At the r2SCAN on r2SCAN+rVV10 geometries level, a surface Pd atom (bonded to 9 Pd, and to Cl of the adsorbate; 0.1 Å above the adsorbate-free surface's top heavy atom; one of 6 alike) beside the adsorbed product of the step TiCl4 → TiCl3* + Cl* on clean Pd(111) (θ = 0.95 nm⁻²) (remark: the product may have lower forms) shows a Bader charge of Pd (ground state) of 0.07 e, a Bader charge of Pd (with the core hole, counting its charge) of 0.25 e and a range of the initial-state Pd 3d5/2 shifts over the like atoms (highest less lowest) of 0.16 eV.